Calculations on a Heusler AlTaNi2(211) slab (spin-paired calculation) with r²SCAN yield a surface energy of 2.5 J/m². With r²SCAN, we obtain for the (11-3) surface of Ti2NbC [C2/m] a surface energy of 2.1 J/m².